First-principles data

Q: What does r²SCAN+rVV10 give for the Bi2Se3/MoTe2 vdW heterojunction (remark: unreliable, as it has next to no gap)?
A: The E_bind is 15.6 meV Å⁻², the vdW gap width is 3.59 Å and the interfacial dipole is 0.149 eV.

Task: estimate the r²SCAN+rVV10 with HSE06 band edges result for Pmc2_1 ScAlN2(010) [wurtzite (10-10)] grown on Fd-3m Si(111).
Answer: valence band step from Si to ScAlN2 -2.30 eV and conduction band step from Si to ScAlN2 0.796 eV

Task: estimate the r²SCAN+rVV10 with HSE06 band edges result for P-4m2 AlInP2(100) [zincblende (110)] on Pbam Ca2SnO4(101).
Answer: valence band step from Ca2SnO4 to AlInP2 2.40 eV and conduction band step from Ca2SnO4 to AlInP2 0.109 eV

Task: estimate the r²SCAN+rVV10 with HSE06 band edges result for I4/mmm Ca4Bi2O(001) on I4/mmm Sr4As2O(001).
Answer: valence band step from Sr4As2O to Ca4Bi2O 1.21 eV and conduction band step from Sr4As2O to Ca4Bi2O 0.383 eV

Q: What does r²SCAN+rVV10 give for Pm-3m YPd3(100) grown on Pm-3m ScPd3(100), coincidence cell 2?
A: The work of interfacial separation is 4.23 J/m², the minimum distance across the interface d_min is 2.78 Å and the work function of YPd3 minus that of ScPd3 is 0.743 eV.

Task: estimate the r²SCAN+rVV10 result for Fd-3m ZnCr2O4(110) grown on Fd-3m Ge(110), coincidence cell 2.
Answer: work of interfacial separation 1.68 J/m², minimum distance across the interface d_min 1.86 Å and interfacial dipole -0.551 eV

Q: What does r²SCAN+rVV10 give for Fm-3m Ag(111) grown on R-3m NaLuS2(10-14), coincidence cell 3 (remark: this method failed a lab check: work of separation)?
A: The work of interfacial separation is 0.761 J/m².

Q: What does r²SCAN+rVV10 give for Fm-3m GeTe(110) grown on Cc Cu2GeS3(010)?
A: The work of interfacial separation is 0.410 J/m², the minimum distance across the interface d_min is 2.42 Å and the interfacial dipole is -0.300 eV.

Task: estimate the r²SCAN+rVV10 result for P-3m1 La2O3(0001) on P63/mmc SrIn2P2(0001).
Answer: work of interfacial separation 0.497 J/m², minimum distance across the interface d_min 2.17 Å and interfacial dipole -2.35 eV

Q: What does r²SCAN+rVV10 with HSE06 band edges give for Pnna GeAsSe(001) grown on P2_1/c TaON(100)?
A: The valence band step from TaON to GeAsSe is 1.32 eV and the conduction band step from TaON to GeAsSe is 0.524 eV.

Task: estimate the dielectric-dependent PBE0 result for the a-Al0.5Sr0.5O0.91N0.23–GaN interface (remark: a learned potential made the glass).
Answer: theoretical forbidden gap width of the dielectric 4.34 eV

Q: What does r²SCAN+rVV10 with HSE06 band edges give for Fm-3m RbCl(110) grown on C2/c SrGa4O7(001)?
A: The valence band step from SrGa4O7 to RbCl is -0.389 eV and the conduction band step from SrGa4O7 to RbCl is 1.53 eV.